Simulation summary

Gd6FeCl10 (No. 2), 155Gd Mössbauer spectrum | r²SCAN+rVV10 | average Mössbauer isomer shift (IS) referenced to a source in a matrix of SmPd3: 0.53 mm/s
Gd2H2I3Br (No. 156), 155Gd Mössbauer spectrum | r²SCAN+rVV10 | average Mössbauer isomer shift (IS) referenced to a source in a matrix of SmPd3: 0.63 mm/s